Computed values

crystal & symmetry & system & method & theoretical band gap Eg [eV] \\
\hline
LaScAg2Cd2P4 & P3m1, #156 & 1 + 1 superlattice & DFT-HSE06 & 1.09 \\